crystal  symmetry  theory  result
PrMoO4Br  No. 2  r2SCAN  hole effective mass along [100] 0.64 m_0
AcAlF6  No. 166  r2SCAN  m_h (∥ ab) 2.0 m_0; c-axis hole effective mass 10 m_0
Sr3NiInO6  No. 15  r²SCAN+U  c-axis hole effective mass 1.9 m_0; hole effective mass along a* 8.1 m_0; m_h* along b 9.3 m_0
Li2SrAsH  No. 63  r2SCAN  c-axis hole effective mass 0.37 m_0; hole effective mass along [100] 0.38 m_0; m_h* along b 3.2 m_0
SrInPuO6  P-31c  r2SCAN  m_h (∥ ab) 12 m_0; c-axis hole effective mass 3.6 m_0
K2BaTa2O7  No. 139  r2SCAN  m_h (∥ ab) 2.6 m_0; c-axis hole effective mass 42 m_0
CuScS2  No. 12  r2SCAN  m_h* along b 0.27 m_0; hole effective mass along a* 0.82 m_0; c-axis hole effective mass 1.3 m_0
InAtBr2  No. 12  r²SCAN+rVV10  effective mass of holes in the [101] direction 0.34 m_0; m_h* along b 1.9 m_0; hole mass m_h at 2 degrees from [10−1] 5.2 m_0
AgBi2Se3F  No. 11  r2SCAN  m_h* along b 0.33 m_0; hole effective mass at 5° from the normal to the bc plane 0.85 m_0; hole effective mass at 5° from the c axis 1.5 m_0
C4H7CuNO5  No. 14  r²SCAN+rVV10  m_h* along b 2.6 m_0; hole mass m_h at 11 degrees from [101] 30 m_0
C3H10NBr  No. 11  r²SCAN+rVV10  m_h* along b 3.5 m_0; hole effective mass at 21° from the normal to the bc plane 11 m_0; hole mass m_h at 11 degrees from [10−1] 23 m_0
molybdenum(IV) fluoride (MoF4)  No. 69  r²SCAN+U+rVV10  c-axis hole effective mass 6.1 m_0; m_h* along b 11 m_0